First-principles data

* baddeleyite-type hafnium(IV) oxide, Hf-site Ru (Ru_Hf), most stable configuration of each charge state: HSE06 (remark: the supercell may bias an open shell's anisotropy; not checked against measurements) algebraically smallest eigenvalue of P_ij, the elastic dipole tensor, in the -1 charge state with E_F at the valence-band edge (positive if the crystal expands) -6.1 eV, second-largest principal value of the elastic dipole tensor P_ij at q = -1 with the Fermi level at the valence band edge (positive sign for expansion) -1.2 eV, largest elastic dipole eigenvalue at charge -1, Fermi energy at the valence-band maximum (positive if the lattice expands) 3.4 eV